crystal, symmetry, theory, bulk modulus K [GPa]
orthorhombic NiOBr, "Pmmn, orthorhombic", rVV10, 52
CrFe2Ni5, I4/mmm, SevenNet-0 (machine-learned potential), 157